Calculations on the Si–Mg complex (SiC–MgSi) in 4H-carborundum (space group P6₃mc) (Si on h and C on k, m = 1 μB at charge +1, m = 0 μB at charge 0, q = 0 in a metastable configuration) with HISS (remark: it has rearranged away from the named sites; one charge is never the lowest (negative U); this method missed its lab check) yield a (+1/0) defect level above the top of the valence band of 1.04 eV and a (+1/0) defect level below the bottom of the conduction band of 2.64 eV.